Simulation summary

Within DFT-r2SCAN, CaSc5In6 (space group Immm) is found to have a Sc 3d orbital occupancy per atom of 1.9, a band center ε_3d − EF of occupied Sc states of -1.65 eV, an In 5s orbital occupancy per atom of 1.3, a band center ε_5s − EF of occupied In states of -6.01 eV, an In 5p orbital occupancy per atom of 2.5 and a band center ε_5p − EF of occupied In states of -2.58 eV.